DFT-HSE06 gives BiTe2Tl (Fd-3m, no. 227) a calculated least direct gap of 0.75 eV.

DFT-r2SCAN gives As2Sn (Pnnm, no. 58) a formation energy of 0.01 eV/atom.

r2SCAN with the gap of HSE06, with independent particles gives Co2Fe4Se5Te (Pm, no. 6) (gap: HSE06, wavelength: 193, period: 100, width: 30, height: 150) a film's refractive index n at 193 nm of 2.17 and a film's extinction coefficient k at 193 nm of 1.11.

r2SCAN+rVV10 gives the (31-1) facet of Se3Te3 (Cm, no. 8) a surface energy of 0.14 J/m2.

Boltzmann equation in r2SCAN+U predicts that O4SiV2 (Fd-3m, no. 227) (temperature: 300) has a mean width of the phonons, as a share of their frequency, at 300 K by the Boltzmann equation in r2SCAN+U of 0.70 % and a share of the lattice thermal conductivity that is tunnelling between modes at 300 K by the Boltzmann equation in r2SCAN+U of 1.65 %.

DFT-r2SCAN predicts that Ga (R-3m) has a net magnetic moment of 0.00 μB/atom.

r2SCAN+U+rVV10 predicts that FO2V (C2/m, no. 12) has a bulk modulus of 37 GPa.

the Boltzmann equation for a metal (on r2SCAN's electron-phonon coupling, with PBEsol's spin-orbit correction) predicts that Bi4Sc5Te (I4/m, no. 87) has a mean free path of electrons at 300 K in r2SCAN, with any correction for spin-orbit coupling of 11.1 nm, a phonon-limited resistivity at 300 K in r2SCAN, with any correction for spin-orbit coupling of 27.48 μΩ cm, a resistivity at 300 K of a square wire 8 nm wide in r2SCAN, with any correction for spin-orbit coupling of 47.9 μΩ cm, a Drude lifetime of the electrons at 300 K in r2SCAN, with any correction for spin-orbit coupling of 20.6 fs, a ratio of the highest to the lowest resistivity by direction of 1.04 and a phonon-limited resistivity at 300 K along the best direction of 27.17 μΩ cm.

Boltzmann equation in r2SCAN+rVV10 gives LiAg3Si2O6 (Pc) a mean width of the phonons, as a share of their frequency, in r2SCAN with dispersion forces at 300 K of 9.8 %.

r2SCAN with spin-orbit coupling predicts that Cd4S3Se (P-4m2, no. 115) has a split-off energy of the valence edge in r2SCAN of 0.147 eV, a spin splitting at the valence edge in r2SCAN of 0.000 meV, a linear coefficient of the valence edge's spin splitting in r2SCAN of 0.04 eV Å, a share of Rashba's pattern in the valence edge's spins in r2SCAN of 0.00 % and a spin splitting at the conduction edge in r2SCAN of 0.000 meV.

DFT-r2SCAN gives Ba2LiO12P3Zr (P63, no. 173) a volume of 14.4 Å³/atom.

G₀W₀@r2SCAN predicts that Sb3Te4 (R-3m) (start: r²SCAN) has a lifetime of electrons at 2 eV by G0W0 of 5.9 fs, an inelastic mean free path of electrons at 2 eV by G0W0 of 4.8 nm, a lifetime of holes at 2 eV by G0W0 of 13.1 fs, an inelastic mean free path of holes at 2 eV by G0W0 of 11.9 nm and an inelastic mean free path of electrons at 5 eV by G0W0 of 2.7 nm.

DFT-PBEsol predicts that AlHf6N4 (R-3m, no. 166) has a bulk modulus of 200 GPa.

derived from AMSET without the carriers' screening of phonons (r2SCAN's bands fitted to HSE06's, with spin-orbit coupling), and from the phonons' Boltzmann equation (r2SCAN+rVV10) gives Tl2InAlTe4 (P4/nbm) (temperature: 600, bands: hse06, carriers: electrons, doping: 19) a peak figure of merit with electrons at 600 K for the lattice scaled from 300 K of 1.33.

DFT-r2SCAN predicts that B4MoOs3 (P-6m2, no. 187) has a net magnetic moment of 0.00 μB/atom.

DFT-r2SCAN gives PtSe2 (Fd-3m, no. 227) (temperature: 100) a lattice thermal conductivity along c at 100 K by the Boltzmann equation in r2SCAN of 97.38 W/(m K).

DFT-r2SCAN gives SrTe3Y2 (P63/mmc, no. 194) a spin polarisation of the current, negative for the minority spin of 0.00 %, a lowest plasma frequency of any direction of 1.95 eV, a highest plasma frequency of any direction of 3.50 eV, a resistivity times mean free path of 28.1 10⁻¹⁶ Ω m², a resistivity times mean free path, along the best axis of 22.3 10⁻¹⁶ Ω m² and a resistivity times mean free path, along the worst axis of 58.3 10⁻¹⁶ Ω m².

DFT-r2SCAN gives CeO4Th (R-3m, no. 166) (temperature: 300) a lattice thermal conductivity in its best direction at 300 K by the Boltzmann equation in r2SCAN of 9.78 W/(m K), a mean lattice thermal conductivity with one isotope of each element at 300 K by the Boltzmann equation in r2SCAN of 9.64 W/(m K), a share of the heat-carrying phonons' scattering that is by four-phonon collisions at 300 K by the Boltzmann equation in r2SCAN of 4.0 %, a free path beyond which half of the heat is carried at 300 K by the Boltzmann equation in r2SCAN of 18.7 nm, a lattice thermal conductivity along a at 300 K by the Boltzmann equation in r2SCAN of 9.78 W/(m K) and a lattice thermal conductivity along b at 300 K by the Boltzmann equation in r2SCAN of 9.78 W/(m K).

DFT-r2SCAN predicts that the (110) facet of CN4Si2 (Aea2, no. 41) (remark: perhaps lowered by a distortion) has a surface energy of 1.47 J/m2.

r2SCAN+rVV10 predicts that Br6HfHg3Te2 (P-3m1, no. 164) has a shear modulus of 8 GPa and a Young's modulus of 22 GPa.

phonons alone in r2SCAN, at 300 K gives CNTaW (Pmm2, no. 25) a mean free path of electrons at 300 K of 42.0 nm.

DFT-r2SCAN gives CaMg2N2 (P-3m1) (temperature: 300, grain: 20) a lattice thermal conductivity in its best direction at 300 K by the Boltzmann equation in r2SCAN of 16.74 W/(m K), a mean lattice thermal conductivity with one isotope of each element at 300 K by the Boltzmann equation in r2SCAN of 16.03 W/(m K), a share of the heat-carrying phonons' scattering that is by four-phonon collisions at 300 K by the Boltzmann equation in r2SCAN of 6.2 %, a free path beyond which half of the heat is carried at 300 K by the Boltzmann equation in r2SCAN of 27.2 nm, a lattice thermal conductivity along a at 300 K by the Boltzmann equation in r2SCAN of 16.74 W/(m K) and a lattice thermal conductivity along b at 300 K by the Boltzmann equation in r2SCAN of 16.74 W/(m K).

DFT-r2SCAN predicts that TiP-type CMo has a net magnetic moment of 0.00 μB/atom.

DFT-r2SCAN gives Fe3Mn2Zr (R3m, no. 160) a formation energy of -0.05 eV/atom.